We ran r²SCAN+rVV10 on the (010) surface of Pd6Ag5Bi [Cmmm] (6.2 Å film) and found that its specific surface energy is 1.59 J m-2.
When bromine-site chlorine in VBr$_{2}$I [Cmcm, orthorhombic] (1 in 16) is calculated with r²SCAN+D3(BJ), the net spin magnetic moment per cell is 16 μB and the largest local magnetic moment (spin contribution) is 1.944 μB.
We ran r²SCAN+SOC on YPd$_{2}$Si$_{2}$ [I4/mmm, tetragonal] and found that its mean atomic volume is 17.0 A^3/atom.
We ran SCAN on manganese-site gallium in CaMnF$_{6}$ [Fm-3m, cubic] (1 in 4) (remark: doubtful: the moment doesn't fit the electron count, so bands are partly filled on this k-mesh) and found that its net spin magnetic moment per cell is 9.575 μB and its largest local magnetic moment (spin contribution) is 2.639 μB.